Computed values

rev-vdW-DF2 gives Mo(111) with adsorbed CH3Cl (remark: this method missed its lab check on binding energies) a harmonic-oscillator adsorption free energy at 10 Pa, 200 °C of 0.45 eV, a harmonic-oscillator adsorption free energy at 10 Pa, 300 °C of 0.66 eV and a harmonic-oscillator adsorption free energy at 10 Pa, 400 °C of 0.86 eV.
r²SCAN+rVV10//rev-vdW-DF2 predicts that the Si-terminated MoSi2(10-11) slab (hexagonal bulk structure) with CH2NH adsorbed (remark: the same calculation in rev-vdW-DF2 missed its lab check on binding energies) has a harmonic-oscillator adsorption free energy at 10 Pa, 200 °C of -0.98 eV, a harmonic-oscillator adsorption free energy at 10 Pa, 300 °C of -0.70 eV and a harmonic-oscillator adsorption free energy at 10 Pa, 400 °C of -0.42 eV.
rev-vdW-DF2 gives cyclo[C(CH2CH3)CH2CH2CHCHCH]* on Ru(10-15) (remark: this method missed its lab check on binding energies) a harmonic-oscillator adsorption free energy at 10 Pa, 200 °C of -1.79 eV, a harmonic-oscillator adsorption free energy at 10 Pa, 300 °C of -1.49 eV and a harmonic-oscillator adsorption free energy at 10 Pa, 400 °C of -1.20 eV.